DFT results

| formula | space group | method | remark | mean distance from the Zr site to its 5 nearest neighbours [Å] |
|---|---|---|---|---|
| ordered Zr0.5Ti0.5O2 | Pmc2_1 | r²SCAN | doubtful: two programs disagree under PBEsol | 2.029 |